Calculated properties

corundum (alumina), K(Al), charge -2, K relaxed off the site, no free-carrier scattering, 1e20 defects/cm³
functional: r²SCAN + T-matrix and Boltzmann transport
remark: this method missed its lab check on dopants that give free carriers; the defect's scattering is probably a little low
average rate of phonon scattering by defects at 2 THz: 1.1 ns⁻¹
average rate of phonon scattering by defects at 3 THz: 6.5 ns⁻¹
average rate of phonon scattering by defects at 4 THz: 47 ns⁻¹
average rate of phonon scattering by defects at 6 THz: 190 ns⁻¹
average rate of phonon scattering by defects at 8 THz: 180 ns⁻¹
average rate of phonon scattering by defects at 12 THz: 230 ns⁻¹

solid cobalt [P63/mmc], etch reaction Co(s) + 2 HCl(g) + PMe3(g) → CoCl2(PMe3)(g) + H2(g)
functional: rev-vdW-DF2//r²SCAN+rVV10
remark: only r2SCAN+rVV10 has a lab check's verdict; another spin state is close in energy
overall reaction energy per atom removed: 0.03 eV

gas-phase ion-pair formation e⁻ + GeMe3(NMe2) → GeMe3⁺ + NMe2⁻ + e⁻
functional: ωB97M-V//ωB97X-D3(BJ)
remark: not checked against measurements
thermodynamic threshold (T = 0 K): 9.00 eV

perovskite phase of CaHfO3, (110) film at -2% biaxial strain, space group Pnma
functional: DFT-PBEsol
remark: not checked against measurements
deformation energy vs. the unstressed lattice: 23.0 meV per formula unit
average in-plane stress (tensile positive): -4.0 GPa

MnP-type NiSi with C substituted on Si sites at the (011) twin boundary, one solute atom per 0.66 nm²
functional: RPBE
remark: not checked against measurements
minimum segregation energy over all sites, relative to a substitutional site in bulk NiSi (negative if bound): -0.32 eV

diamond-cubic Ge [Fd-3m], vacancy of Ge next to a vacancy of Ge, at the measured lattice, charge -3, spin 1/2, about C1 symmetry, nucleus: Ge with 4 Ge at 2.45 to 2.52 Å, 2.52 Å from the atom with the most spin
functional: PBEsol on HSE06 geometries
remark: probably depends on the cell's size; sensitive to the k-mesh; rough, as it's sensitive to the k-mesh; the isotropic part lacks core polarization
⁷³Ge Fermi contact hyperfine interaction: -9.45 MHz
b(⁷³Ge) (hyperfine tensor with A∥ = a + 2b): -1.14 MHz

indium nitride [P6_3mc], threading edge (a-type) dislocation, Burgers vector 1/3⟨11-20⟩, line along [0001], glide plane (1-100), core structure: 5/7 ring, dipole array with cores 19 Å apart
functional: DFT (r2SCAN)
remark: not checked against measurements
Kb²/4π: 0.529 eV/Å
dislocation excess volume per unit length: 0.6 Å³/Å

Hf(NH2)Cl4(a) → Hf(NH2)Cl3(a) + Cl(a) on HfN(100)-Hf/N
functional: harmonic transition-state theory on optB88-vdW//rev-vdW-DF2
remark: the same calculation in rev-vdW-DF2 missed its lab check on barriers; the program warned about an electronic state
log₁₀ of the forward rate constant k_f (s⁻¹) at 200 °C: 5.6
log₁₀ of the forward rate constant k_f (s⁻¹) at 300 °C: 6.8
log₁₀ of the forward rate constant k_f (s⁻¹) at 400 °C: 7.7
log₁₀(k_−1/s⁻¹), reverse step, per site with θ = 1 for each reacting adsorbate, T = 300 °C: 2.9

platinum [Fm-3m], W on Pt's site at the intrinsic stacking fault on (111)
functional: RPBE on r²SCAN geometries
remark: not checked against measurements
segregation energy at the site closest to the fault plane (negative = bound): -0.055 eV

CCN* → C2* + N* on the Si-terminated NiSi2(111) surface
functional: harmonic transition-state theory on rev-vdW-DF2
remark: this method missed its lab check on barriers; the surface itself rearranges; a much lower path may exist
log₁₀ of the forward rate constant k_f (s⁻¹) at 200 °C: -9.0
log₁₀ of the forward rate constant k_f (s⁻¹) at 300 °C: -5.2
log₁₀ of the forward rate constant k_f (s⁻¹) at 400 °C: -2.5
log₁₀(k_−1/s⁻¹), reverse step, per site with θ = 1 for each reacting adsorbate, T = 300 °C: 6.0

isolated neutral Cr–Mo atom pair, lowest electronic state found, spin-unrestricted
functional: scalar-relativistic r²SCAN
excess of α over β electrons at an interatomic distance of 0.7 Å: 0.00
excess of α over β electrons at an interatomic distance of 0.8 Å: 0.00
excess of α over β electrons at an interatomic distance of 0.9 Å: 0.00
excess of α over β electrons at an interatomic distance of 1 Å: 0.00
excess of α over β electrons at an interatomic distance of 1.1 Å: 0.00

pristine (100) surface of TiN, reaction [C5H7O2]* + Zr(NMe2)4 → NMe2* + [C5H7O2]Zr(NMe2)3* (Zr(NMe2)4 = tetrakis(dimethylamido)zirconium) at a full inhibitor layer of acetylacetone (enol) (bound by Hacac → C5H7O2* + ½ H2; 3.4 per nm²), 1.78 nm² cell, gas at 10 Pa
functional: transition-state theory on rev-vdW-DF2//r²SCAN+rVV10
remark: not checked against measurements; from a constrained structure, not a true saddle; with estimated vibrations
log10 of the reaction probability per impingement at T = 250 °C: -46.9

wurtzite gallium nitride, H(i)-As(N), charge -1, Cs symmetry, local vibrational mode: the highest of 3, mainly a stretch of Ga-H
functional: DFT (r2SCAN)
vibrational frequency in the harmonic approximation: 1872 cm-1
wavenumber ν̃ in the harmonic approximation for ²H on the defect's H site: 1336 cm-1

a-In–Ga–Zn–O with cation ratio In:Ga:Zn = 2:1:2, Zn atom (bonded to 4 O; 3.81 Å from the defect) at an O vacancy holding one H (charge +1; as H on metal; the missing O was bonded to 1 In, 1 Ga and 1 Zn; nearest metals Ga at 1.8 Å, Zn at 1.9 Å, In at 2.2 Å, In at 3.5 Å and Ga at 3.5 Å)
functional: HSE06 on r²SCAN geometries
remark: such values missed their lab check; a learned potential made the glass; the sign means little, as η is near 1
nuclear quadrupole coupling constant C_Q of ⁶⁷Zn: 13.3 MHz

bare Ru(0001) slab, C atom (bonded to 3 H and C, and to Ru of the surface) of intact adsorbed acetylacetone (enol), coverage 0.99 per nm²
functional: PBEsol ΔSCF on r²SCAN+rVV10 geometries
remark: not checked against measurements
core-level C 1s binding-energy shift (relative to C bonded to 3 H and C in gaseous Hacac, 1.50 Å from its heavy neighbour, after adding the adsorbate-free surface's work function): -0.74 eV

BiMe3 adsorbed on α-cristobalite SiO2(101) with 4.9 single silanols per nm², coverage 0.61 per nm², intact
functional: HSE06-D3//r²SCAN+rVV10
remark: the same calculation in r2SCAN+rVV10 missed its lab check
E_ad (negative values indicate attraction to the surface): -0.56 eV